tetragonal ordered CdS$_{0.5}$Se$_{0.25}$Te$_{0.25}$ [I$\bar{4}$] / SevenNet-0 (machine-learned potential) / energy of formation -0.59 eV/atom
orthorhombic V$_{2}$HfP [Cmcm] / DFT-r2SCAN / energy of formation -0.87 eV/atom
cubic Ag$_{3}$Pt [Pm$\bar{3}$m] / DFT-PBEsol / density of states within about 0.4 eV of the Fermi level 0.324 states/eV per atom
tetragonal ordered PdAl$_{0.5}$Ga$_{0.5}$ [P4/mmm], 3 + 3 superlattice / DFT-PBEsol / density of states within about 0.4 eV of the Fermi level 0.347 states/eV per atom / shear modulus (Hill average) 39.86 GPa / Young's modulus (Hill average) 110.6 GPa / Poisson's ratio (Hill average) 0.388 / longitudinal speed of sound in a polycrystal 4.903 km/s / transverse speed of sound in a polycrystal 2.101 km/s